Computed values

ordered Au2Sn0.5Ge0.5Sb (P2/m) by vdW-DF-C09 => density of states within about 0.4 eV of the Fermi level 0.412 states/eV per atom
BaZrO3 (barium zirconium oxide) (I4/mcm) by G0W0+BSE => reflectance at 589 nm 14.39 %, refractive index at 589 nm 2.223
Ba2FePbO6 (barium iron lead oxide) (Fm-3m), 9 GPa by r²SCAN (remark: not the ground state) => density of states within about 0.2 eV of the Fermi level 0.117 states/eV per atom, spin polarisation near the Fermi level 77.74 %, largest spin moment on one atom 3.271 μB
ordered GeS0.25Te0.75 (R3m), +0.5% isotropic strain within the (0001) plane by OFR2 => energy relative to the unstrained cell 0.125 meV/atom, mean in-plane stress, positive in tension 0.304 GPa
Cs2LiAgBr2Cl2 (Pmm2) by GGA-PBEsol => volume 31.1 Å³ per atom
VPt3S8 (C2/m) by rVV10 => energy of formation -0.55 eV per atom
K6H2ClF3 (Cm) by WC => calculated band gap 3.38 eV
SnInBiTe4 (tin indium bismuth telluride), isolated sheet, +1% uniaxial strain along the shortest lattice vector by GGA-PBEsol (remark: doubtful) => ionization potential 5.11 eV
ZnRhTe (zinc rhodium telluride) (F-43m) by LDA => density of states within about 0.2 eV of the Fermi level 0.486 states/eV per atom, mean Fermi velocity 6.085 10⁵ m/s
C6H4N2O (P2_1/c), 1 GPa by rVV10 (remark: doubtful) => hole mass (harmonic mean over directions) 4.508 m_e
HgZn5Se2Te4 (P3m1) by MVS => mean electron mass 0.20 electron masses
In3AuAl3Ge2 (indium gold aluminum germanide) (P-62m) by GGA-PBEsol => volume 19.7 Å³ per atom
NaAlSe2 (sodium aluminum selenide) (I-42d), -0.8% strain applied along the [110] axis by PET-OMat-S+D3(BJ) (machine-learned potential) (remark: doubtful: it relaxed to a cell whose proportions differ from the given one's by over 8%) => energy relative to the unstrained cell -0.257 meV/atom, uniaxial stress, positive in tension 0.341 GPa
Y3FeMg5 intermetallic (P-62m) by SevenNet-l3i5 (machine-learned potential) (remark: not the ground state; doubtful: it relaxed to a cell whose proportions differ from the given one's by over 8%; without LO-TO splitting) => top optical phonon 264 cm⁻¹
NbRu5Ge4 (niobium ruthenium germanide) (P4/mmm) by HSE => volume 13.8 Å³ per atom
Mn4HgGaC2 (manganese mercury gallium carbide) (P-6m2), in the ferromagnetic phase by MN15-L => net moment 1.34 μB per atom
ScGaInBN4 (Pm) by r²SCAN => density 5.298 g/cm³, mean distance to the nearest neighbour 1.816 Å, lattice constant a 5.046 Å, lattice constant b 3.242 Å, lattice constant c 5.679 Å, β of the conventional cell 90.87 °
CuPt-ordered InAs0.5Sb0.5, 6 GPa by LDA (VWN) => density of states within about 0.2 eV of the Fermi level 0.033 states/eV per atom
Ba2WCuO6 (barium tungsten copper oxide) (I4/mmm) by WC (remark: doubtful: the run may have ended in a false, metastable or unconverged electronic or spin state) => net moment 0.00 μB per atom
CaLiSeF (P4/nmm) by WC => shear modulus (Hill average) 32.88 GPa, Young's modulus (Hill average) 82.12 GPa, elastic constant C11 114.3 GPa, elastic constant C12 21.28 GPa, elastic constant C13 33.88 GPa
MnCoPtAl intermetallic (F-43m), -0.5% isotropic strain within the (110) plane by GGA-PBEsol => net moment 1.25 μB per atom
MgWN2 (magnesium tungsten nitride) (P6_3/mmc) by LDA => calculated band gap 1.04 eV
Ti5Zn2Al intermetallic (I4/mmm) by PET-MAD-S 1.6 (machine-learned potential) (remark: without LO-TO splitting) => top optical phonon 299 cm⁻¹
PtC (platinum carbide) (R-3m), cell parameters taken from PtB by r2SCAN+rVV10 => calculated band gap 0.00 eV
MnNi2InN (manganese nickel indium nitride) (P4/mmm) by BLYP (remark: doubtful: the run may have ended in a false, metastable or unconverged electronic or spin state) => net moment 0.24 μB per atom
GdPd2Sn3 intermetallic (Pbcm) by PBE+U => largest spin moment on one atom 6.950 μB
Ba2HfSTe2Se (Immm), +0.8% biaxial strain in the (010) plane by HSE => calculated smallest direct gap 0.864 eV, energy relative to the unstrained cell 1.180 meV/atom, mean in-plane stress, positive in tension 0.794 GPa
Fe2NiPtGe8 (iron nickel platinum germanide) (Immm), cell parameters taken from Fe2CoNiGe8 by GGA-PBEsol => mean distance to the nearest neighbour 2.258 Å, mean distance from the Pt site to its 6 nearest neighbours 2.408 Å
Fe6GaTl intermetallic (P4/mmm), biaxially strained by +1.5% in the (001) plane, cell otherwise fixed by GGA-PBEsol => mean distance to the nearest neighbour 2.572 Å, shortest distance from Tl to its first shell of neighbours 2.686 Å, longest distance from Tl to its first shell of neighbours 2.708 Å
Sc6AlGaO (scandium aluminum gallium oxide) (P4_2/mmc) by HSE => density of states within about 0.4 eV of the Fermi level 0.808 states/eV per atom
Ti4CuTe8 (titanium copper telluride) (F-43m) by GGA-PBEsol (remark: without LO-TO splitting) => top optical phonon 261 cm⁻¹
Zr3Ir2Si4 (zirconium iridium silicide) (C2/m) by PET-OMat-S (machine-learned potential) => lowest optical phonon at the zone centre (negative if imaginary) 106.4 cm⁻¹